First-principles data

Calculations on Ta6Ga5 (P63/mmc) with Meep, on r2SCAN yield a dense-line contrast of the mask of 95.1 % and a reticle-induced offset in best focus between two pitches of 5.4 nm.
With Meep, on r2SCAN, we obtain for Mg3Rh4Cd (R-3m) a dense-line contrast of the mask of 95.7 % and a reticle-induced offset in best focus between two pitches of 12.6 nm.
Calculations on Mg<sub>2</sub>Ni<sub>2</sub>Sn intermetallic (Immm, no. 71) with Meep, on r2SCAN yield a dense-line contrast of the mask of 93.3 % and a reticle-induced offset in best focus between two pitches of 14.1 nm.
Calculations on PrPd2Ga (Pnma, #62) with Meep, on r2SCAN yield a dense-line contrast of the mask of 94.5 % and a reticle-induced offset in best focus between two pitches of 9.9 nm.
With Meep, on r2SCAN, we obtain for the iron silicide Fe<sub>3</sub>Si (Pm-3n, no. 223) a dense-line contrast of the mask of 97.4 % and a reticle-induced offset in best focus between two pitches of 5.8 nm.
Calculations on the zirconium antimonide Zr<sub>2</sub>Sb<sub>3</sub> (R-3, no. 148) with Meep, on r2SCAN yield a dense-line contrast of the mask of 94.0 % and a reticle-induced offset in best focus between two pitches of 7.9 nm.
Calculations on the calcium nickel silicide Ca<sub>3</sub>Ni<sub>4</sub>Si<sub>4</sub> (I-43m, no. 217) with Meep, on r2SCAN yield a dense-line contrast of the mask of 95.6 % and a reticle-induced offset in best focus between two pitches of 8.2 nm.
Calculations on Y<sub>3</sub>Ir intermetallic (Pnma, no. 62) with Meep, on r2SCAN yield a dense-line contrast of the mask of 94.5 % and a reticle-induced offset in best focus between two pitches of 12.1 nm.
With Meep, on r2SCAN, we obtain for the molybdenum iron carbide Mo<sub>3</sub>Fe<sub>3</sub>C (Fd-3m, no. 227) a dense-line contrast of the mask of 93.2 % and a reticle-induced offset in best focus between two pitches of 9.5 nm.
With Meep, on r2SCAN, we obtain for PtAg<sub>7</sub> intermetallic (Fm-3m, no. 225) a dense-line contrast of the mask of 96.0 % and a reticle-induced offset in best focus between two pitches of 10.6 nm.
Calculations on Fe<sub>5</sub>Co intermetallic (Cmmm, no. 65) with Meep, on r2SCAN yield a dense-line contrast of the mask of 93.9 % and a reticle-induced offset in best focus between two pitches of 15.9 nm.
Calculations on Nb<sub>5</sub>Sn intermetallic (Cmmm, no. 65) with Meep, on r2SCAN yield a dense-line contrast of the mask of 91.8 % and a reticle-induced offset in best focus between two pitches of 11.3 nm.
Calculations on Co<sub>7</sub>Pd intermetallic (P-6m2, no. 187) with Meep, on r2SCAN yield a dense-line contrast of the mask of 93.9 % and a reticle-induced offset in best focus between two pitches of 11.7 nm.
Calculations on Ti<sub>8</sub>Tl<sub>4</sub>CN<sub>3</sub> (P-3m1, no. 164) with Meep, on r2SCAN yield a dense-line contrast of the mask of 93.6 % and a reticle-induced offset in best focus between two pitches of 8.7 nm.
With Meep, on r2SCAN, we obtain for Pr3AsSe2 (P-3m1) a dense-line contrast of the mask of 97.0 % and a reticle-induced offset in best focus between two pitches of 5.8 nm.
Calculations on the zinc ruthenium oxide ZnRuO<sub>4</sub> (P2/c, no. 13) with Meep, on r2SCAN with the gap of HSE06 yield a dense-line contrast of the mask of 100 % and a reticle-induced offset in best focus between two pitches of 9.6 nm.
With Meep, on r2SCAN, we obtain for the nickel zinc silicide Ni<sub>2</sub>ZnSi<sub>2</sub> (P-3m1, no. 164) a dense-line contrast of the mask of 92.8 % and a reticle-induced offset in best focus between two pitches of 7.1 nm.
With Meep, on r2SCAN, we obtain for the bismuth nickel selenide BiNiSe (F-43m, no. 216) a dense-line contrast of the mask of 93.9 % and a reticle-induced offset in best focus between two pitches of 11.3 nm.
Calculations on bcc Fe with Meep, on r2SCAN yield a dense-line contrast of the mask of 94.3 % and a reticle-induced offset in best focus between two pitches of 16.3 nm.
With Meep, on r2SCAN, we obtain for Mo6FeNi3N2 (P21) a dense-line contrast of the mask of 93.0 % and a reticle-induced offset in best focus between two pitches of 9.3 nm.
With Meep, on r2SCAN with the gap of HSE06, we obtain for the indium molybdenum oxide InMoO<sub>4</sub> (Cmmm, no. 65) a dense-line contrast of the mask of 100 % and a reticle-induced offset in best focus between two pitches of 8.6 nm.
Calculations on the neodymium antimonide NdSb<sub>2</sub> (Cmce, no. 64) with Meep, on r2SCAN+rVV10 yield a dense-line contrast of the mask of 92.6 % and a reticle-induced offset in best focus between two pitches of 12.2 nm.
With Meep, on r2SCAN, we obtain for Mn2Pd4InSb (R-3m) a dense-line contrast of the mask of 97.1 % and a reticle-induced offset in best focus between two pitches of 6.6 nm.
With Meep, on r2SCAN, we obtain for Ti<sub>4</sub>AgIn intermetallic (Cmmm, no. 65) a dense-line contrast of the mask of 92.4 % and a reticle-induced offset in best focus between two pitches of 11.7 nm.